First-principles data

## Co₄Fe₇Mo₆C₅ (C2/m)
DFT (PBE) results
largest spin moment on one atom: 2.220 μB

## Ga5AlAs6 (P3m1)
DFT (PBEsol) results
formation energy: -0.32 eV per atom

## ZnGeO₂ (C2/m), pressure: 1.5 GPa
rev-vdW-DF2 results
longest distance from Zn to its first shell of neighbours: 2.235 Å
change in volume: -1.946 %

## Ga₃NPAs (P3m1), +1.2% biaxial strain parallel to (11-20)
DFT (PBE) results
density of states within about 0.2 eV of the Fermi level: 0.089 states/eV per atom
energy relative to the unstrained cell: 2.363 meV/atom
mean in-plane stress, positive in tension: 1.732 GPa

## Mo₄S₃Te₅ (Cm), uniaxially strained by -2.25% along [100]
rev-vdW-DF2 results
volume: 22.2 Å³ per atom

## Zr₂BiKO₆ (Amm2)
DFT (PBEsol) results
calculated band gap: 3.41 eV

## AlScIn₄N₆ (P3m1)
DFT (PBEsol) results
remark: without LO-TO splitting
highest zone-center phonon: 739 cm⁻¹

## Ga₂InAs₃ (Imm2), +1% biaxial strain parallel to (010)
GFN1-xTB (tight binding) results
energy relative to the unstrained cell: 1.609 meV/atom
mean in-plane stress, positive in tension: 1.064 GPa

## TiPbSr₂O₆ (P4mm), uniaxially strained by -0.5% along [100]
DFT (PBEsol) results
hole mass (harmonic mean over directions): 1.431 m_e

## Zr3Si3N8 (Pm)
DFT (PBE) results
volume: 13.6 Å³ per atom

## LaKNBr (R3m), -0.8% biaxial strain parallel to (11-20)
DFT (PBEsol) results
lowest optical phonon at the zone centre (negative if imaginary): 72.55 cm⁻¹
mean electronic relative permittivity: 4.938
long-wavelength refractive index (mean over directions): 2.222

## NiPt (P-6m2)
DFT-LDA results
magnetic moment: 0.53 μB per atom
experimental value: NiPt (disordered, Fm-3m): saturation moment per atom 0.25 μB (disordered, vibrating sample magnetometer)